Mo3SiC (Cmcm)
functional: DFT (PBEsol)
density of states N(E) averaged over approximately E_F ± 0.2 eV: 0.685 states/eV per atom

Sb₃S₄ (P6₃/m, no. 176)
functional: HSE06 hybrid DFT
mean atomic volume: 25 Å³ per atom

NiWSb₂ (P6₃/mmc, no. 194)
functional: r2SCAN meta-GGA
length of lattice vector a: 3.787 Å
unit-cell edge length c: 12.07 Å
density: 10.77 g/cc
avg. NN distance r_NN: 2.614 Å

Al₅AsSb₄ (I4̄, no. 82)
functional: DFT-LDA
mean atomic volume: 27 Å³ per atom

Pb3Sb2O8 (C2/m), -1.5% biaxial strain in the (001) plane
functional: HSE06 hybrid DFT
calculated E_g^dir: 3.373 eV

CoRh6Au (P4/mmm)
functional: HSE06 hybrid DFT
remark: not the ground state
density of states N(E) averaged over approximately E_F ± 0.4 eV: 0.868 states/eV per atom
degree of spin polarisation around E_F: -2.34 %
maximum atom-resolved spin moment: 2.491 Bohr magnetons

BaLa₂PdO₅ (P4/mbm, no. 127)
functional: mTASK
remark: doubtful
orientationally averaged effective hole mass (harmonic average): 3.808 mₑ

GaAl₃BN₅ (Cm, no. 8)
functional: RPA@r2SCAN
E_f: -1.2 eV per atom

Nb, -0.8% (110) biaxial strain
functional: DFT (PBEsol)
density of states N(E) averaged over approximately E_F ± 0.2 eV: 1.514 states/eV per atom
average electron speed at the Fermi level: 5.632 10⁵ m/s
energy difference ΔE with respect to the unstrained lattice: 1.427 meV per atom
average in-plane normal stress (+ tensile, − compressive): -1.437 GPa

C₄H₃BrN₂ (P2₁/c, no. 14), 1 GPa
functional: r2SCAN+D3(BJ)
electron band mass: 5.11 mₑ

MgYPd (P6₃/mmc, no. 194)
functional: HSE06 hybrid DFT
remark: doubtful: it includes the strain energy of another functional's geometry
E_f: -0.7 eV per atom

BeAg2GeTe3S (P1), on the lattice of BeAg2SnTe3S
functional: r2SCANh
calculated band gap: 1.3 eV

Ni₂Te (Cmcm, no. 63)
functional: vdW-DF2
mean atomic volume: 21 Å³ per atom

Co₃Ag₇ (C2/m, no. 12)
functional: EAM (force field)
bulk modulus B: 132 GPa

Fe₇Al (I4/mmm, no. 139), +1.2% (001) biaxial strain
functional: DFT (PBEsol)
energy difference ΔE with respect to the unstrained lattice: 2.196 meV per atom
average in-plane normal stress (+ tensile, − compressive): 2.353 GPa

MnRhAs (P-62m), spins up-up-down
functional: PBEsol+SOC
total magnetic moment per atom: 0.3 μB/atom